First-principles data

Q: What does DFT (r2SCAN) give for CaFeLaO6Sn (space group Pc)?
A: The magnetic moment is 0.00 μB per atom.

Task: estimate the the study of doping limits (r²SCAN, against HSE06's band edges) result for ScGaO3 (space group R-3).
Answer: n-type doping limit below the conduction-band bottom 1.71 eV and p-type doping limit above the valence-band top 1.37 eV

Task: estimate the DFT (r2SCAN) result for Ba2Gd2O5 (space group P4mm).
Answer: largest atomic moment 6.80 μB, magnetisation 0.00 T and lead of parallel spins over the best other order -2 meV per magnetic atom

Task: estimate the hybrid DFT (HSE06) result for Cu2S3SiTeZn (space group Cm).
Answer: calculated least direct gap 1.93 eV and calculated band gap with spin-orbit coupling 1.87 eV

Q: What does DFT (r2SCAN) give for the (001) AuPd surface (space group I41/amd)?
A: The surface energy is 1.48 J/m².

Task: estimate the r²SCANh result for Al7BIn8O32Zn8 (space group Fmm2).
Answer: formation energy -2.23 eV per atom

Task: estimate the r²SCANh result for wurtzite-stannite Cu2CdGeS4 (space group Pmn21).
Answer: magnetic moment 0.00 μB per atom

Task: estimate the DFT (r2SCAN) result for Co3FeNb2 (space group P63/mmc).
Answer: shear modulus 73 GPa and Young's modulus 193 GPa

Task: estimate the DFT (r2SCAN) result for the (001) GaNV3 surface (space group Cmcm).
Answer: surface energy 2.14 J/m²

Task: estimate the DFT (r2SCAN) result for Ag5MgZn4 (space group P4/mmm).
Answer: formation energy -0.07 eV per atom

Q: What does DFT (r2SCAN) give for InTa3 (space group P4/mmm)?
A: The density is 14.58 g/cm³, the energy above competing phases is 5 meV/atom and the states at Fermi level is 0.49 per eV per atom.

Q: What does the study of doping limits (r²SCAN+rVV10, against HSE06's band edges) give for CuGaMg2S4 (space group I-42m)?
A: The n-type doping limit below the conduction-band bottom is 0.93 eV and the p-type doping limit above the valence-band top is 0.77 eV.

Task: estimate the DFT (r2SCAN) result for Y8Sc23CrO48 (space group P2).
Answer: bulk modulus 176 GPa

Q: What does r²SCAN+rVV10 give for NaSc(SO4)2 (space group C2/m)?
A: The shear modulus is 30 GPa and the Young's modulus is 74 GPa.

Task: estimate the the study of adsorption in HSE06 (starting from r²SCAN+rVV10's structures) result for the (010) Cu2In2S5Zn surface (space group Cm).
Answer: adsorption energy of CO by HSE06 -0.48 eV

Q: What does hybrid DFT (HSE06) give for Cu2HgGeSe2S2 (space group C2)?
A: The calculated band gap is 0.82 eV.